First-principles data

[HSE] RuZnSn4 [I4/mcm], neutral zinc-on-tin antisite (Zn_Sn), 24-atom cell (remark: doubtful): density of states within about 0.4 eV of the Fermi level = 0.177 states/eV per atom
[GGA-PBEsol] Nb2Rh3Zn [P4/mmm], neutral Nb vacancy, 24-atom cell: density of states within about 0.4 eV of the Fermi level = 0.661 states/eV per atom